{"formula": "6-layer stack of BN in Ab Bc Ab Bc Ca Bc stacking", "case": "stacking sequence read from the bottom up, capital letters denote anions", "xc": "optB86b-vdW", "remark": "not checked against measurements", "lattice parameter fixed to that of the isolated monolayer [Å]": 2.510, "electrostatic potential of the top vacuum region relative to the bottom one [mV]": 146.4, "2D electric polarization along the upward surface normal [pC/m]": 1.296}
{"formula": "first intermediate in the aqueous cleavage of the Si-Si bond of SiH2F-SiH3 (a cluster model of silicon) by water (helped by NH3)", "case": "3 further explicit waters, etchant at 1 mol/L, associative path; at this point: adduct", "xc": "B3LYP-D4/C-PCM", "interatomic distance r(Si-Si) for the bond to the departing group [Å]": 2.360, "new-bond length d(Si–O) [Å]": 1.815, "angle θ between the newly formed bond and the bond to the leaving group (LG) [degrees]": 93}
{"formula": "clean W(110)", "case": "Cl atom (bonded to 3 W of the surface; one of 4 alike) of reacted SnCl4 (split into Sn (on W) and 4 × Cl (on W)), areal coverage of 0.88 per square nanometer", "xc": "r2SCAN on r2SCAN+rVV10 geometries", "remark": "other products may be lower", "initial-state Bader charge of Cl (no core hole) [e]": -0.64, "q_Bader(Cl) with the core hole (hole charge included) [e]": -0.12, "increase in the adsorbate's Bader electron population with the core hole (an overestimate of the charge transfer)": 0.52, "spread of the Cl 2p3/2 initial-state shifts across like atoms (highest minus lowest) [eV]": 0.17}
{"formula": "wurtzite beryllium monoxide", "case": "oxygen vacancy next to a lithium dopant on a beryllium site (V_O–Li_Be), charge +1, atom: Li with 3 O at 1.77 to 1.80 Å, part of the defect", "xc": "HSE06 ΔSCF on r2SCAN geometries", "remark": "such values missed their lab check, which had only other elements", "Li 1s core-level shift with respect to Li_Be in the -1 charge state [eV]": 2.47}
{"formula": "Pd2Al3", "sg": "P-3m1", "case": "free-standing 0.8 nm thick (10-10) film, 7 atomic layers, both faces Al-terminated, 300 K, current along [1-210]", "xc": "PBEsol + non-self-consistent spin-orbit coupling on rescaled r2SCAN geometries", "remark": "not checked against measurements", "conductance per unit width in the ballistic limit (Fermi energy shifted by -0.2 eV) [G₀/nm]": 4.16, "conductance per unit width in the ballistic limit (Fermi energy shifted by -0.1 eV) [G₀/nm]": 4.30, "conductance per unit width in the ballistic limit (Fermi energy shifted by +0.1 eV) [G₀/nm]": 4.90, "conductance per unit width in the ballistic limit (Fermi energy shifted by +0.2 eV) [G₀/nm]": 6.11}
{"formula": "alpha-Al2O3", "sg": "R-3c", "case": "Ir on Al's site, charge +3, spin 3/2, about C3 symmetry, nucleus: Al with 6 O at 1.78 to 2.12 Å, 2.92 Å from the atom with the most spin, mean of 3 alike", "xc": "DD-PBE0 on HSE06 geometries", "remark": "the isotropic part lacks core polarization", "isotropic component of the aluminum-27 hyperfine interaction [MHz]": 1.97, "²⁷Al anisotropic hyperfine constant b (A∥ = a + 2b) [MHz]": 0.94}
{"formula": "amorphous InGaZnO4 bearing 6.9 OH groups per square nanometer", "case": "F atom (in F4W; bonded to W) of the adsorbed product of the step O-H* + O-WF5* → (O)2WF4* + HF (earlier: WF6 binds at O-H and loses F as HF), areal coverage of 0.86 per square nanometer", "xc": "PBEsol ΔSCF on r2SCAN+rVV10 geometries", "remark": "its lab check passed, but had no case like this; one small patch, and a learned potential made the glass; the surface is metastable, as it has a lower form; the product may have lower forms; less sure, as electrons probably drifted into a level that the hole pulls down", "F 1s binding energy (referenced to the vacuum level of the adsorbate-free surface, calibrated to one measured line) [eV]": 690.46}
{"formula": "α-cristobalite SiO2(101) with 4.9 single silanols per nm²", "case": "band of the Si-O stretch of OH bonded to Hf and Si (one mode per cell) at the reacting site after the step Hf-O-H* + GaMe3 → Hf-O-GaMe2* + CH4 (earlier: HfCl4 binds at O-H and loses Cl as HCl, then H2O replaces the grafted group's Cl with OH, releasing HCl (three times)), 1.6 nm² cell", "xc": "GGA-PBEsol", "remark": "not checked against measurements; the product may have lower forms", "IR band intensity per simulation cell (electric field along the surface normal) [km/mol]": 28}
{"formula": "HF/anatase-TiO2(001) (coverage 7.0 nm⁻², clean starting surface)", "case": "1.28 nm² surface cell", "xc": "HSE06//r2SCAN+rVV10", "remark": "a rebuilt layer, which a real surface needn't reach; the starting surface has a lower form", "shift of the vacuum level from the unmodified surface, relative to the potential deep in the slab [eV]": 0.41}
{"formula": "single Zn atom adsorbed on clean RuO2(110)", "case": "no chemical reaction with the support", "xc": "r2SCAN+rVV10", "remark": "this method missed its lab check; the slab's magnetism may be an artefact", "E_bind vs. free atom (> 0 if bound) [eV]": 1.27}
{"formula": "AlEt3 adsorbed on fluorinated β-Ga2O3(010), with 2.9 terminal F and 8.7 bridging F per nm²", "case": "coverage 0.73 per nm², intact", "xc": "r2SCAN+rVV10", "remark": "not checked against measurements; partly dissociated, with a bond stretched by over 18%; counts from the monomer, though the vapour can be largely dimers; the surface is metastable, as it has a lower form; at best metastable, as a reacted form is lower in r2SCAN+rVV10; a bond of the surface opens", "electronic adsorption energy ΔE_ads, exothermic negative [eV]": -3.00}
{"formula": "clean monoclinic ZrO2(-111) surface", "case": "etch step *OH + *OH → *O + H2O(g) (H2O forming from OH and a neighbouring OH; once the site has reacted with 2 HCl), 1.33 nm² surface cell", "xc": "HSE06-D3(BJ)//r2SCAN+rVV10", "remark": "not checked against measurements; the initial surface may have a lower form", "E_rxn to the isolated products [eV]": 2.88, "ΔE_rxn before desorption of the products [eV]": 0.98}